DFT results

Compound & Symmetry & Case & Functional & Remark & E_vac − E_CBM [eV] \\
\hline
YHBrI & P-3m1 & 2D form, thickness of 3 layers & LDA & doubtful & 3.0 \\